{"formula": "Na5RuO4", "sg": "#12", "xc": "HSE06 hybrid DFT", "magnetic moment per atom [μ_B/atom]": 0.3}
{"formula": "MnAl (100) surface", "sg": "#51", "case": "8.5 Å thick film", "xc": "HSE06 hybrid DFT", "magnetic moment per atom [μ_B/atom]": 1.7}
{"formula": "MgMn2F6", "sg": "R-3", "case": "(0001) surface, 5.1 Å film", "xc": "r2SCAN meta-GGA", "magnetic moment per atom [μ_B/atom]": 1.1}
{"formula": "ZnMoF6 (11-20) surface", "sg": "#148", "case": "10.4 Å thick film", "xc": "r²SCAN+rVV10", "magnetic moment per atom [μ_B/atom]": 0.2}